DFT results

TiGe in Pnma, orthorhombic / DFT (r2SCAN) / bulk modulus K: 136 GPa
Ni(111) coating on CaF$_2$(110) / r2SCAN+rVV10 (remark: this method failed a lab check: a work of adhesion's change between two substrates) / work of separation W$_{sep}$: 0.570 J/m2 / W$_{adh}$ (upper limit 2 × metal surface energy): 0.565 J/m2 / contact angle (CA): 140 deg
P-3m1 Ge2Sb2Te5(0001) on P4/nmm NaMgAs(001) / r2SCAN+rVV10 / work of separation W$_{sep}$: 0.324 J/m2 / shortest film–substrate distance: 3.12 Å / dipole-induced potential shift at the interface: 1.24 eV
ZrSe$_2$(0001) (P-3m1)/AlGaAs$_2$(112) (P-4m2) [zincblende (110)] stack / r2SCAN+rVV10 / work of separation W$_{sep}$: 0.244 J/m2 / shortest film–substrate distance: 3.48 Å / dipole-induced potential shift at the interface: 0.154 eV
Pm-3m CsAu(100) on P-31m BaSb2O6(11-20) / r2SCAN+rVV10 / work of separation W$_{sep}$: 1.04 J/m2 / shortest film–substrate distance: 2.15 Å / dipole-induced potential shift at the interface: -0.644 eV
MoS$_2$(0001) (P6$_3$/mmc)/6H SiC(0001)B junction / r2SCAN+rVV10 with HSE06 band edges / VBM of MoS$_2$ relative to SiC: 0.104 eV / CBM of MoS$_2$ relative to SiC: -1.36 eV
Fm-3m Au(110) on Fm-3m Rb2PbCl6(110) / r2SCAN+rVV10 / shortest film–substrate distance: 2.47 Å / dipole-induced potential shift at the interface: -0.991 eV
Fddd SrN6(011) on F-43m LiAlSi(110) / r2SCAN+rVV10 / work of separation W$_{sep}$: 0.696 J/m2 / shortest film–substrate distance: 2.02 Å / dipole-induced potential shift at the interface: -0.441 eV
Pm-3n V3Sb(111) on I41/amd Sn(101) / r2SCAN+rVV10 / work of separation W$_{sep}$: 2.84 J/m2 / shortest film–substrate distance: 2.66 Å / contact potential difference Φ(V$_3$Sb) − Φ(Sn): -0.176 eV
ordered InSb$_{0.5}$P$_{0.5}$ in I-42d, tetragonal / r2SCAN+rVV10 / bulk modulus K: 57 GPa
Fm-3m Al(111) on C2/m TaAs2(100), fit 4 / r2SCAN+rVV10 / work of separation W$_{sep}$: 2.07 J/m2 / shortest film–substrate distance: 2.44 Å / contact potential difference Φ(Al) − Φ(TaAs$_2$): -0.824 eV
PtCoO$_2$(0001) (R-3m) on a NaF(100) (Fm-3m) substrate / r2SCAN+rVV10 with HSE06 band edges (remark: this method failed a lab check: a barrier's change between two metals on one substrate) / electron injection barrier: 2.85 eV / hole injection barrier: 5.99 eV
P21/c As2Se3(010) on Fm-3m PbF2(110) / r2SCAN+rVV10 with HSE06 band edges / VBM of As$_2$Se$_3$ relative to PbF$_2$: 1.67 eV / CBM of As$_2$Se$_3$ relative to PbF$_2$: -1.80 eV
CdS(100) (F-43m)/MgO(100) (Fm-3m) stack / r2SCAN+rVV10 / work of separation W$_{sep}$: 0.657 J/m2 / shortest film–substrate distance: 2.32 Å / dipole-induced potential shift at the interface: 0.682 eV
Ni$_2$In$_3$(01-11) (P-3m1)/HfIr$_3$(110) (Pm-3m) stack / r2SCAN+rVV10 / work of separation W$_{sep}$: 3.49 J/m2 / shortest film–substrate distance: 2.40 Å / contact potential difference Φ(Ni$_2$In$_3$) − Φ(HfIr$_3$): -0.451 eV
LiI(100) (Fm-3m)/Ba$_2$SnO$_4$(001) (I4/mmm) junction / r2SCAN+rVV10 with HSE06 band edges / VBM of LiI relative to Ba$_2$SnO$_4$: 2.29 eV / CBM of LiI relative to Ba$_2$SnO$_4$: 2.84 eV